- TaNbCN (R3m, No. 160), (11-20)-oriented surface, 9.4 Å thick film: PBEsol density of states N(E) averaged over approximately EF ± 0.2 eV 0.452 states/eV per atom
- aurostibite (AuSb2), (001)-oriented surface, 13.6 Å thick film: revPBE density of states N(E) averaged over approximately EF ± 0.2 eV 0.395 states/eV per atom
- 4H-Au (P63/mmc), (0001) surface, 4.8 Å film: SCAN (remark: doubtful) density of states N(E) averaged over approximately EF ± 0.2 eV 0.296 states/eV per atom
- NiSi2 (Fm-3m), (111) surface, 12.4 Å film: r²SCAN density of states N(E) averaged over approximately EF ± 0.2 eV 0.268 states/eV per atom
- TaPbSe2 (P-6m2, No. 187): PBE density of states N(E) averaged over approximately EF ± 0.2 eV 0.440 states/eV per atom, ⟨vF⟩ 4.960 10⁵ m/s
- FeMo2 (P-3m1, No. 164): PBEsol density of states N(E) averaged over approximately EF ± 0.2 eV 0.722 states/eV per atom, ⟨vF⟩ 4.767 10⁵ m/s, spin polarisation near the Fermi level 17.90 %, max. atomic spin moment ms 2.306 μB
- ordered TaGe0.5Si1.5 (Amm2, No. 38), (010)-oriented surface, 7.0 Å thick film: PBEsol density of states N(E) averaged over approximately EF ± 0.2 eV 0.637 states/eV per atom
- AuCuSn2 (P-3m1), (11-20) surface, 8.5 Å film: PBE density of states N(E) averaged over approximately EF ± 0.2 eV 0.428 states/eV per atom